PBEsol gives Hf3Zr2TaN6 (space group P3m1, No. 156) an elastic tensor component C33 of 562.4 GPa, an elastic tensor component C44 of 138.4 GPa and a νH of 0.250.
r²SCAN predicts that La2RuCo3 (space group P63/mmc) has an elastic tensor component C33 of 188.5 GPa, an elastic tensor component C44 of 20.65 GPa, a νH of 0.394, a longitudinal acoustic velocity (polycrystalline average) of 4.012 km/s, an isotropic aggregate VS of 1.679 km/s and a Debye temperature ΘD from the average sound velocity of 221.9 K.